Within transition-state theory on HSE06-D3(BJ)//r²SCAN+rVV10, tricarbonyl(1,3-cyclohexadiene)ruthenium adsorbed on a full inhibitor layer of butylphosphonic acid (bound by BuPO3H2 + OH* → PC4H10O3* + H2O; 3.4 per nm²), less one molecule per cell, on amorphous SiO<sub>2</sub> surface with an OH density of 4.1 nm⁻² (1.45 nm² supercell, gas pressure 10 Pa) (remark: not checked against measurements; one patch of a glass that a learned potential made; the slab has a lower form; with estimated vibrations) is found to have a log₁₀ of the equilibrium fractional surface coverage of the undissociated molecule at 250 °C, reactions excluded of -6.7.